Calculated properties

SCAN predicts that Co<sub>6</sub>MgP<sub>4</sub> (No. 187) has a D(E) averaged from about 0.4 eV below to about 0.4 eV above E<sub>F</sub> of 0.540 states/eV per atom.
rev-vdW-DF2 predicts that TaW<sub>3</sub>S<sub>5</sub>Se<sub>3</sub> (No. 156) (keeping the W<sub>3</sub>VS<sub>5</sub>Se<sub>3</sub> lattice) has a D(E) averaged from about 0.4 eV below to about 0.4 eV above E<sub>F</sub> of 0.232 states/eV per atom.